Simulation summary

With rVV10, we obtain for the Ni_W defect in 2H-WTe2 (P63/mmc) (1 of 8 replaced) (remark: doubtful: the moment doesn't fit the electron count, so bands are partly filled on this k-mesh) a total magnetic moment per cell of 0.955 Bohr magnetons and a maximum site-projected spin moment of 0.303 Bohr magnetons. With PET-OMat-S (machine-learned potential), we obtain for the neutral V_Au defect (next to 5 Au and 5 Mn) in Mn2Au3Al (P4mm) (24-atom simulation cell, with respect to the elemental phases) a defect formation enthalpy ΔH_f of 1.2 eV.